Calculated properties

We ran transition-state theory with Eckart tunneling on r2SCAN-D4//ωB97X-D3(BJ) on the protonolysis reaction W(NH$_2$)Cl$_4$(g) + NH$_3$(g) → W(NH$_2$)$_2$Cl$_3$(g) + HCl(g) (remark: the same calculation in ωB97M-V missed its lab check on rates; strong spin-orbit coupling is left out) and found that its log10 k$_{HPL}$ at 100 °C (k in cm³/molecule/s) is -17.3, its log10 k$_{HPL}$ at 200 °C (k in cm³/molecule/s) is -16.5, its log10 k$_{HPL}$ at 300 °C (k in cm³/molecule/s) is -16.0 and its log10 k$_{HPL}$ at 400 °C (k in cm³/molecule/s) is -15.5.
We ran rev-vdW-DF2 on Cu-for-N substitution at one site 0.8 Å below the N-terminated epsilon-TaN(10-11) surface (Cu relaxes off the site) (remark: this method missed its lab check on pure metals) and found that its E$_f$(Cu_N) with μ_Cu from bulk Cu and μ_N = E(NH$_3$, g) − 3/2 E(H$_2$) is 2.02 eV and its solute segregation energy (zero at the corresponding site 4.8 Å deep, negative where this site is more stable) is -4.67 eV.
When RuCl4/RuAl(100) (Al termination, C2H5 precoverage 4.7 nm⁻²) (surface cell area 1.07 nm²) is calculated with rev-vdW-DF2 (remark: this method missed its lab check on clean surfaces; the layer rearranges into a higher form than its reference, and a lower one may exist), the energy of adsorption (negative = exothermic) is -4.28 eV and the change in adsorbate binding energy from the clean surface (positive = weakened, negative = strengthened) is 2.55 eV.
When IrH(CO)$_3$ + Si$_2$H$_6$ → IrH(SiH$_3$)$_2$(CO)$_3$ (gas phase, oxidative addition) is calculated with PW6B95-D3(BJ)//ωB97X-D3(BJ) (remark: the same calculation in ωB97M-V missed its lab check on transition metals' reaction enthalpies), the heat of reaction ΔH at 298 K is -136.8 kJ/mol.
When interstitial carbon in titanium diboride (TiB$_2$) (space group P6/mmm) (most stable site, C next to 2 B, host B displaced off the lattice sites, C taken from CH4 with release of H2) is calculated with DFT-r2SCAN (remark: not checked against measurements), the E$_{sol}$ (no ZPE) is 7.55 eV and the E$_{sol}$ (with ZPE) is 7.04 eV.
When a substitutional platinum impurity at the silicon site in 3C-silicon carbide (space group F-43m) (charge +1, 1 unpaired electron, no free-carrier scattering, 1e20 defects/cm³) is calculated with r2SCAN + T-matrix and Boltzmann transport (remark: this method missed its lab check on dopants that give free carriers; the defect's scattering is probably a little low; leaves out scattering by the defect's spin or reorientation; rough, as its electronic state depends on the k-points; sensitive to a small gap between the defect's levels), the mean phonon-defect scattering rate τ⁻¹ at a frequency of 2 THz is 1200 ns⁻¹, the mean phonon-defect scattering rate τ⁻¹ at a frequency of 3 THz is 680 ns⁻¹, the mean phonon-defect scattering rate τ⁻¹ at a frequency of 4 THz is 630 ns⁻¹, the mean phonon-defect scattering rate τ⁻¹ at a frequency of 6 THz is 250 ns⁻¹, the mean phonon-defect scattering rate τ⁻¹ at a frequency of 8 THz is 140 ns⁻¹ and the mean phonon-defect scattering rate τ⁻¹ at a frequency of 12 THz is 100 ns⁻¹.
When a substitutional bismuth impurity at the molybdenum site in 2H-molybdenum diselenide is calculated with DFT-HSE06, the shortest Bi–Se separation, defect charge +1 is 2.72 Å, the Bi off-site displacement, q = +1 is 0.06 Å, the shortest Bi–Se separation, defect charge 0 is 2.70 Å, the Bi off-site displacement, q = 0 is 0.18 Å, the shortest Bi–Se separation, defect charge -1 is 2.71 Å and the Bi off-site displacement, q = -1 is 0.24 Å.
We ran HISS + one-dimensional multiphonon theory with HSE06 coupling on a substitutional germanium impurity at the gallium site next to a nitrogen self-interstitial in gallium nitride (GaN) (net spin 2 μB at charge +2 and 1 μB at charge +1) (remark: the pair isn't bound at some charges; such values missed their lab check badly, and real capture can be far faster) and found that its hole capture cross section by direct multiphonon emission at 300 K for the defect in charge state +1 is 5.2e-20 cm².